Calculated properties

surface step Ru(C₂H₅)Cl₃* + H* ⟶ RuCl₃* + C₂H₆* on RuAl(100) terminated by Al / optB88-vdW//rev-vdW-DF2 (remark: this method puts whole depositions too far uphill; a bond is so stretched that an adsorbate may be little more than its pieces) / reaction energy with each species adsorbed separately 0.34 eV
decomposition of chemisorbed or physisorbed TiNBr3 to surface-bound TiNBr2 and Br on N/Ti-terminated TiN(100) / optB88-vdW//rev-vdW-DF2 (remark: this method puts whole depositions too far uphill) / reaction energy with each species adsorbed separately 0.19 eV
reaction hfac* → CHC(CF3)O* + CF3CO* on Rh(111), hfac: hexafluoroacetylacetonate / optB88-vdW//rev-vdW-DF2 (remark: not checked against measurements) / reaction energy with each species adsorbed separately 0.06 eV
reaction Al(CH3)2(Cp)* → Al(CH3)(Cp)* + CH3* on Al-terminated Al3Ta(110) / RPBE//rev-vdW-DF2 (remark: this method puts whole depositions too far uphill) / reaction energy with each species adsorbed separately 0.04 eV